{"formula": "Heusler Cu2HfAl", "sg": "Fm-3m", "xc": "RPBE + Boltzmann transport", "remark": "the same calculation in r2SCAN missed its lab check", "λ_mfp at 295 K, from ρλ/ρe-ph [nm]": 8.95, "electronic mean free path at 295 K, weighted by contribution to the current [nm]": 9.07}
{"formula": "gas-phase reaction Cu(hfac)(vtms) → Cu(hfac) + SiMe3(vinyl)", "case": "hfac: hexafluoroacetylacetonato, vtms: vinyltrimethylsilane", "xc": "a collision-limit estimate on ωB97M(2)//PBE0-D3(BJ)", "remark": "not checked against measurements", "maximum possible log10 k∞ at 200 °C, k∞ in s⁻¹": -2.0, "maximum possible log10 k∞ at 300 °C, k∞ in s⁻¹": 1.8, "maximum possible log10 k∞ at 400 °C, k∞ in s⁻¹": 4.5}
{"formula": "COH on Rh(211)", "xc": "RPBE//rev-vdW-DF2", "remark": "the same calculation in rev-vdW-DF2 missed its lab check", "formation energy relative to CH4(g), H2O(g) and H2(g) [eV]": 1.50}
{"formula": "clean (0001) facet of Ru", "case": "reaction C2H5O* + H2O → EtOH + OH* at a full inhibitor layer of ethanol (bound by EtOH → C2H5O* + ½ H2; 5.7 per nm²), 1.57 nm² cell", "xc": "rev-vdW-DF2//r2SCAN+rVV10", "remark": "r2SCAN+rVV10 missed its lab check on layers' densities and losses; a barrierless path may exist; includes a rearrangement of the surface", "transition-state energy relative to the adsorbed state [eV]": 0.15}
{"formula": "second intermediate in the aqueous cleavage of the Si-H bond of Si(GeH3)2(OH)-H (a cluster model of SiGe) by OH⁻", "case": "3 further explicit waters, etchant at 1 mol/L, associative path; at this point: with the bond broken and a new group on the center", "xc": "B3LYP-D4/C-PCM", "Si–H distance to the leaving group [Å]": 3.452}
{"formula": "amorphous mixed oxide of indium, gallium and zinc in the atomic proportions 2:2:1", "case": "O atom (of a hydroxyl; neighbours Ga at 1.87 Å (which has 4 O), In at 2.21 Å (5 O); H at 0.978 Å; 0.98 Å from the defect) at interstitial H (charge -1; as a hydroxyl; nearest metals Ga at 2.5 Å, In at 2.7 Å, Ga at 3.2 Å, In at 3.2 Å and Ga at 3.5 Å)", "xc": "r2SCAN ΔSCF", "remark": "a learned potential made the glass; it may ionize in a larger cell; metals trap two of the electrons, and in HSE06 such forms are almost never as stable as charge +1; includes a lasting rearrangement of the glass; without the cell's charged background, about 0.2 eV higher per unit of positive charge", "O 1s XPS binding energy shift vs. the mean over O atoms in the defect-free film [eV]": 1.57}
{"formula": "amorphous mixed oxide of indium, gallium and zinc in the atomic proportions 2:1:1", "case": "H atom (of a hydroxyl; nearest O at 0.974 and 2.52 Å; its O has Ga at 1.93 Å (which has 4 O), Zn at 2.01 Å (5 O), In at 2.30 Å (6 O)) at interstitial H (charge -1; as a hydroxyl; nearest metals Ga at 2.3 Å, Zn at 2.5 Å, In at 2.7 Å, In at 2.8 Å and Zn at 2.8 Å)", "xc": "LAK on r2SCAN geometries", "remark": "such values missed their lab check, which had only other elements; a learned potential made the glass; it may ionize in a larger cell; metals trap two of the electrons, and in HSE06 such forms are almost never as stable as charge +1; includes a lasting rearrangement of the glass", "quadrupolar coupling C_Q(²H) [MHz]": 0.276, "quadrupolar asymmetry": 0.04}
{"formula": "Zn/Ta co-doped rocksalt AlN with 8.33% Zn and 4.17% Ta on the cation sites", "case": "stress-free, one quasi-random Al42Zn4Ta2N48 cell", "xc": "HSE06 on r2SCAN+rVV10 geometries", "remark": "not checked against measurements", "VBM relative to wurtzite, aligned at the anions [eV]": 0.76, "ΔEc relative to wurtzite (anion-aligned) [eV]": -0.60}
{"formula": "dissociation of adsorbed AlH2F into adsorbed AlH2 and F on the Al/Ni-terminated NiAl(110) surface", "xc": "harmonic transition-state theory on optB88-vdW//rev-vdW-DF2", "remark": "the same calculation in rev-vdW-DF2 missed its lab check on barriers", "decadic logarithm of the forward rate coefficient in s⁻¹ at 200 °C": 5.0, "decadic logarithm of the forward rate coefficient in s⁻¹ at 300 °C": 6.5, "decadic logarithm of the forward rate coefficient in s⁻¹ at 400 °C": 7.5, "base-10 logarithm of the per-site reverse rate constant in s⁻¹ at 300 °C and unit coverages": 12.4, "reactive sticking coefficient at 300 °C (log10)": 0.0}
{"formula": "wurtzite ZnS with Ca on 16.7% of the cation sites", "case": "stress-free, one quasi-random Zn40Ca8S48 cell, single domain", "xc": "r²SCAN", "remark": "not checked against measurements", "piezoelectric modulus e31 [C/m²]": -0.24, "piezoelectric modulus e15 [C/m²]": -0.15, "e31,eff of a substrate-clamped thin film [C/m²]": -0.62}
{"formula": "O vacancy next to 2 substitutional N on 2 neighboring O sites, near the interface of amorphous Al2O3 on amorphous InGaZnO4", "case": "2.4 Å into the amorphous InGaZnO4 from interface 1", "xc": "HSE06", "remark": "one site in one model; a metastable level; the glass itself may hold the carrier; a nearby site is lower; a lower state of another sort isn't counted; the defect moves or rebonds away from this site; includes a wider rearrangement of the stack; this method missed its lab check", "thermodynamic transition level ε(+3/+2) relative to the valence band maximum of amorphous InGaZnO4 [eV]": 2.46}
{"formula": "rhombohedral LaAlO3", "sg": "R-3c", "case": "Sn on Al's site, charge +1, atom: Al with 6 O at 1.90 to 1.91 Å, 5.4 Å from the defect", "xc": "HSE06 ΔSCF on r2SCAN geometries", "remark": "such values missed their lab check, which had only other elements", "EB(Al 2p) − EB(Al 2p, perfect crystal) [eV]": 0.10}